{"formula": "the reaction Rh(CH2CHCH2)(CO)2* → Rh(CH2CHCH2)(CO)* + CO* on Rh(211) precovered with 11.2 H per nm²", "case": "1.07 nm² cell", "xc": "RPBE//rev-vdW-DF2", "energy barrier for the surface reaction from the adsorbed initial state [eV]": 0.18, "transition-state level on the energy profile, with the gas-phase reactant as zero [eV]": -0.95}
{"formula": "dissociation of adsorbed HCOOH into adsorbed CHOH and O on CO-precovered Mo(110) (10.7 CO per nm²)", "case": "1.12 nm² cell", "xc": "RPBE//rev-vdW-DF2", "remark": "the reactant is unbound in this method, so this means little", "energy barrier for the surface reaction from the adsorbed initial state [eV]": 1.31}
{"formula": "the reaction CO* → C* + O* on Ru(0001) precovered with 11.8 F per nm²", "case": "1.02 nm² cell", "xc": "rev-vdW-DF2", "remark": "this method missed its lab check on clean surfaces' barriers; the barrier may be far too high, as the path may not begin at the reactant's lowest pose", "energy barrier for the surface reaction from the adsorbed initial state [eV]": 3.66, "reverse activation barrier from the separately adsorbed products [eV]": 1.87, "transition-state level on the energy profile, with the gas-phase reactant as zero [eV]": 2.20, "transition-state energy relative to that on the clean surface, both referenced to the gas phase [eV]": 2.20}
{"formula": "reaction IrCp(CO)2* → IrCp(CO)* + CO* on Ir(211) precovered with 7.7 O per nm²", "case": "1.82 nm² cell", "xc": "rev-vdW-DF2", "remark": "this method missed its lab check on clean surfaces' barriers; an adsorbed state may be short-lived", "energy barrier for the surface reaction from the adsorbed initial state [eV]": 0.03}